{"compound": "Hf₂CN", "space_group": "No. 166", "method": "DFT-PBE", "density of states within about 0.2 eV of the Fermi level [states/eV per atom]": 0.222, "mean Fermi velocity [10⁵ m/s]": 9.170}
{"compound": "BGaP2", "space_group": "P-4m2", "method": "DFT (LDA)", "theoretical smallest direct gap [eV]": 0.580}
{"compound": "NiAgCu2", "space_group": "I4/mmm", "method": "DFT-PBEsol", "remark": "doubtful", "density of states within about 0.2 eV of the Fermi level [states/eV per atom]": 0.446}
{"compound": "ordered Sc₀.₅Al₀.₅N", "space_group": "No. 156", "system": "+1.6% (0001) biaxial strain", "method": "DFT-PBEsol", "theoretical band gap [eV]": 3.03}